Calculated properties

intermetallic LaZn3Al in No. 107, -0.8% axial strain in the [110] direction / r2SCAN meta-GGA / mean transverse strain: 0.225 %
CV2 in P-3m1, +1.2% uniaxial strain along [0001] / r2SCAN meta-GGA / mean transverse strain: -0.202 %